AlZnScO₄ (space group R3m, #160), +1.5% equibiaxial strain in (0001)
functional: LDA
strain energy per atom: 4.453 meV per atom
direction-averaged in-plane stress σip (positive for tension): 4.656 GPa

Li3BiS3 (space group R3c), at 20 GPa
functional: PBE
theoretical Eg^dir: 2.217 eV

GeSn₃O₄, atomically thin sheet
functional: PBEsol
remark: doubtful
ionisation energy: 5.31 eV

PbSi₂ (space group P3m1, #156)
functional: PBEsol
D(E) averaged from about 0.4 eV below to about 0.4 eV above EF: 0.190 states/eV per atom

Mo₄SSe₅Te₂ (space group Pm, #6), -1.5% strain applied along the [010] axis
functional: PBE+D3(BJ)
atomic volume: 20.2 Å³/atom

NiCo₂Pt (space group P4/mmm, #123)
functional: EAM (force field)
Hill shear modulus: 58.15 GPa
VRH-averaged elastic modulus E: 158.9 GPa
elastic stiffness c11: 235.1 GPa
elastic stiffness c12: 176.3 GPa
elastic stiffness c13: 178.6 GPa
elastic stiffness c33: 241.3 GPa

InScN₂ (space group C2/c, #15)
functional: PBE
atomic volume: 12.3 Å³/atom

Ga₂Mo₂HfSc (space group Amm2, #38), -3% strain applied along the [010] axis
functional: PBEsol
strain energy per atom: 8.854 meV per atom
σ_uniaxial (tensile > 0): -5.527 GPa